crystal & symmetry & case & theory & remark & formation enthalpy [eV] \\
\hline
HfMoN$_{2}$ & P$\bar{6}$m2, no. 187 & neutral B at an interstitial site (B$_\text{i}$), relative to the pure elements, supercell of 32 atoms & HSE06 & doubtful: it includes the strain energy of another functional's geometry & 0.9 \\
YSc$_{3}$Al$_{4}$N$_{8}$ & Cm, no. 8 & neutral O at an interstitial site (O$_\text{i}$), relative to the pure elements, supercell of 48 atoms & optPBE-vdW & doubtful: it includes the strain energy of another functional's geometry & -0.5 \\
YHfCo4 & F-43m & neutral Co vacancy, 24-atom cell, from the pure elements & PBEsol & - & 2.0 \\
BaCaCuAl & R3m & neutral Al vacancy, 28-atom cell, from the pure elements & MACE-MPA-0 (machine-learned potential) & - & 0.8 \\
Ag$_{7}$In$_{6}$ & R$\bar{3}$m, no. 166 & neutral vacancy on the In sublattice (V$_\text{In}$) (8-fold site), 26-atom simulation cell, Ag-rich chemical potentials & r²SCAN & doubtful & 0.5 \\
Hf$_{4}$ZnC$_{2}$Sb & P$\bar{6}$m2, no. 187 & neutral vacancy on the Hf sublattice (V$_\text{Hf}$) (site 2 of 2), relative to the pure elements, supercell of 32 atoms & SevenNet-0 (machine-learned potential) & - & 3.6 \\
Mg$_{2}$Sc$_{2}$Ag$_{3}$Zn & P$\bar{4}$m2, no. 115 & neutral Ag-on-Sc antisite defect (Ag$_\text{Sc}$), relative to the pure elements, supercell of 32 atoms & SG4 & doubtful: it includes the strain energy of another functional's geometry & 1.2 \\
Pt$_{2}$Cu & P$\bar{1}$, no. 2 & neutral vacancy on the Cu sublattice (V$_\text{Cu}$) (next to 4 Cu and 8 Pt), 36-atom simulation cell, Pt-rich chemical potentials & r²SCAN & - & 0.8 \\
CuCdAlS3 & Cm & neutral S vacancy (next to 1 Al, 2 Cd and 1 Cu), 36-atom cell, from the pure elements & GAM & doubtful: it includes the strain energy of another functional's geometry & 2.0 \\
InAl$_{5}$N$_{3}$As$_{3}$ & Cm, no. 8 & neutral Al-on-As antisite defect (Al$_\text{As}$) (site 2 of 3), relative to the pure elements, supercell of 36 atoms & r²SCAN & - & 2.9 \\
ordered AlP$_{0.25}$As$_{0.75}$ & I$\bar{4}$2m, no. 121 & neutral Al-on-P antisite defect (Al$_\text{P}$), relative to the pure elements, supercell of 64 atoms & r²SCAN+rVV10 & - & 4.6 \\
Cs$_{2}$Li$_{2}$ThSe$_{4}$ & C2/m, no. 12 & neutral vacancy on the Se sublattice (V$_\text{Se}$) (4-fold site), relative to the pure elements, supercell of 27 atoms & HSE06 & doubtful: it includes the strain energy of another functional's geometry & 4.9 \\
Rh$_{3}$PtGa$_{2}$ & P2/m, no. 10 & neutral Ga-on-Pt antisite defect (Ga$_\text{Pt}$), relative to the pure elements, supercell of 24 atoms & PBEsol & - & -0.9 \\
PtPd$_{12}$Sn$_{3}$ & P4/mmm, no. 123 & neutral vacancy on the Pd sublattice (V$_\text{Pd}$) (site 3 of 5), relative to the pure elements, supercell of 32 atoms & r²SCAN & - & 1.0 \\
Ba$_{3}$RuN$_{3}$ & P6$_{3}$/m, no. 176 & neutral native N interstitial (N$_\text{i}$), relative to the pure elements, supercell of 28 atoms & r²SCAN & - & -0.4 \\
MgCd$_{4}$S$_{3}$Se$_{2}$ & P1, no. 1 & neutral Se-on-S antisite defect (Se$_\text{S}$) (next to 1 Cd and 3 Mg), relative to the pure elements, supercell of 30 atoms & AM05 & doubtful: it includes the strain energy of another functional's geometry & 0.3 \\
InAlSb2 & Pm & neutral Al interstitial, 48-atom cell, from the pure elements & PET-MAD-S 1.6 (machine-learned potential) & - & 1.7 \\
Al$_{4}$N$_{2}$PAs & R3m, no. 160 & neutral As-on-Al antisite defect (As$_\text{Al}$) (site 4 of 4), relative to the pure elements, supercell of 32 atoms & r²SCAN & - & 3.5 \\
HfZr$_{3}$CN$_{3}$ & P4mm, no. 99 & neutral vacancy on the Zr sublattice (V$_\text{Zr}$) (next to 4 C and 2 N), relative to the pure elements, supercell of 32 atoms & MS1 & doubtful: it includes the strain energy of another functional's geometry & 5.3 \\
Ta$_{2}$W$_{4}$Mo & R$\bar{3}$m, no. 166 & neutral H at an interstitial site (H$_\text{i}$), relative to the pure elements, supercell of 28 atoms & SG4 & doubtful: it includes the strain energy of another functional's geometry & 0.1 \\
CaMgRh$_{2}$Ge$_{2}$ & C2/m, no. 12 & neutral vacancy on the Ca sublattice (V$_\text{Ca}$), relative to the pure elements, supercell of 24 atoms & r²SCAN & - & 3.5 \\
Na$_{4}$Ag$_{2}$PSb & Amm2, no. 38 & neutral vacancy on the P sublattice (V$_\text{P}$), relative to the pure elements, supercell of 32 atoms & LDA & doubtful: it includes the strain energy of another functional's geometry & 2.1 \\
Ti$_{2}$FeIr$_{2}$CuAl$_{2}$ & P$\bar{4}$m2, no. 115 & neutral Fe-on-Al antisite defect (Fe$_\text{Al}$), relative to the pure elements, supercell of 32 atoms & r²SCAN & - & 1.7 \\
Ca$_{6}$Zn$_{5}$Sn & Immm, no. 71 & neutral vacancy on the Ca sublattice (V$_\text{Ca}$) (next to 6 Ca, 2 Sn and 6 Zn), relative to the pure elements, supercell of 24 atoms & PET-MAD-S 1.6 (machine-learned potential) & - & 1.6 \\
In$_{4}$Ga$_{2}$PAs$_{5}$ & Pm, no. 6 & neutral In-on-Ga antisite defect (In$_\text{Ga}$) (site 1 of 2), relative to the pure elements, supercell of 24 atoms & mBEEF & doubtful: it includes the strain energy of another functional's geometry & 0.2 \\
RuPd$_{5}$GeSi$_{2}$ & Amm2, no. 38 & neutral vacancy on the Pd sublattice (V$_\text{Pd}$) (site 1 of 3), relative to the pure elements, supercell of 36 atoms & HSE06 & doubtful: it includes the strain energy of another functional's geometry & 1.7 \\
TiMoSiC$_{3}$ & P3m1, no. 156 & neutral vacancy on the C sublattice (V$_\text{C}$) (site 2 of 6), relative to the pure elements, supercell of 48 atoms & PET-OMAD-S (machine-learned potential) & - & 0.0 \\
Pd2InF8 & C2/m & neutral H interstitial, 33-atom cell, from the pure elements & r²SCAN+SOC & doubtful: it includes the strain energy of another functional's geometry & -0.7 \\
Ge3Si11 & Cm & neutral Si vacancy (site 3 of 11), 28-atom cell, Si-rich & vdW-DF3-opt1 & doubtful: it includes the strain energy of another functional's geometry & 2.9 \\
In$_{5}$GaTeSe$_{5}$ & - & neutral vacancy on the In sublattice (V$_\text{In}$) (site 3 of 5) in a sheet, relative to the pure elements, supercell of 36 atoms & PET-OMAD-S (machine-learned potential) & - & 1.5 \\
La$_{5}$Ru$_{3}$Al$_{2}$ & I2$_{1}$3, no. 199 & neutral vacancy on the La sublattice (V$_\text{La}$) (16-fold site), relative to the pure elements, supercell of 40 atoms & r²SCAN & - & 2.8 \\
Sb$_{3}$AsTe$_{3}$ & C2/m, no. 12 & neutral Sb-on-As antisite defect (Sb$_\text{As}$), relative to the pure elements, supercell of 42 atoms & HSE06+D3(BJ) & doubtful: it includes the strain energy of another functional's geometry & -0.3 \\